Calculated properties

| crystal | space group | system | functional | result |
|---|---|---|---|---|
| orthorhombic Al2 Ni1 | Immm | (001) facet, 8.0 Å film | DFT-PBE | WF 4.13 eV |
| kesterite-type CZTSe | - | neutral copper monovacancy (site 1 of 2), 32-atom cell, from the pure elements | PET-MAD-S 1.6 (machine-learned potential) | formation enthalpy 0.37 eV |